Computed values

[GGA-PBEsol] Cd3 Mg1 S2 Se2 [R3m, no. 160]: hole mass (harmonic mean over directions) = 0.321 m_e, shear modulus (Hill average) = 16.34 GPa, Young's modulus (Hill average) = 44.60 GPa, elastic constant C11 = 82.68 GPa, elastic constant C12 = 44.27 GPa
[r2SCAN+D3(BJ)] La1 O3 Tl1 [P6₃/mmc, no. 194]: lowest optical phonon at the zone centre (negative if imaginary) = -39.96 cm⁻¹, mean electronic relative permittivity = 4.891, long-wavelength refractive index (mean over directions) = 2.212, birefringence (extraordinary less ordinary index) = 0.001
[r²SCAN] Sr4SnTe5 [I4/mmm], -0.75% uniaxial strain along [001]: volume = 36.5 Å³ per atom
[vdW-DF-cx] Ir1 Ti4 [I4/m, no. 87]: formation energy = -0.46 eV per atom